DFT results

| formula | system | theory | remark | result |
|---|---|---|---|---|
| polar o-phase (Pca21) ZrO2 (001) film with 4 layers of metal ions and vacuum on both sides | polar axis c, with 2 H2O taken up on each face and 1 × (H⁺ taken off on the positive face and H⁺ added on the negative face) per 27 Å² cell | PBEsol on r²SCAN+rVV10 geometries | not checked against measurements; rough, as the bare film leaves this phase | energy change from the bare film (per cell, taking up H2O, negative if favorable) -5.639 eV |
| free-standing (110) slab of tetragonal (P42/nmc) HfO2 with 6 cation layers | indexed on a 3.6 × 3.6 × 5.2 Å cell, with 1 × (3 O replaced by 2 N) on each face per 26 Å² cell | one-shot HSE06 on r²SCAN+rVV10 orbitals and geometries | not checked against measurements; it may have no barrier to the lower form; the bare film was held to its symmetry; only metastable | energy change from the bare film (per 3 O replaced by 2 N, taking up NH3 and giving off H2O, negative if favorable) 4.278 eV; change in ionisation energy from the bare film (from the bulk band edge, mean of both faces) 0.20 eV |
| a free-standing (001) film of 6 cation layers cut from polar orthorhombic (Pca21) Hf0.5Zr0.5O2 | polar axis c, Hf and Zr in alternate planes, at +3% biaxial strain, with 1 × (OH⁻ added on the positive face and H⁺ added on the negative face) per 28 Å² cell | r²SCAN on r²SCAN+rVV10 geometries | not checked against measurements; includes the effect of the field from its faces' net charge; rough, as the bare film leaves this phase | energy change from the bare film (per pair of charges put on the faces, taking up H2O, negative if favorable) -0.572 eV |